Computed values

In experiments on Fe3O3(PO4) (R3m), the density is 4.06 g/cm³ (single crystal, 298 K, X-ray diffraction).
Task: estimate the r2SCAN+U result for grattarolaite (Fe3O3(PO4)) [R3m].
Answer: density 4.03 g/cm³ and energy above competing phases 6 meV/atom

Q: What does DFT (PBEsol) give for Ti2HfN3 [Immm, no. 71]?
A: The density is 8.68 g/cm³, the energy above competing phases is 34 meV/atom and the states at Fermi level is 0.39 per eV per atom.